DFT results

H3O2 [No. 15] by HSE06 with spin-orbit coupling → CB-edge spin splitting Δc from HSE06 0.000 meV, HSE06 band gap including spin-orbit coupling 6.24 eV, spin splitting at the top of the valence band with the HSE06 hybrid functional 0.000 meV, linear spin-splitting coefficient at the valence band maximum (HSE06) 0.00 eV Å, linear-in-k spin-splitting parameter of the conduction band edge from HSE06 0.00 eV Å, offset of the smallest direct gap above the band gap from the HSE06 hybrid functional with spin-orbit interaction 0.27 eV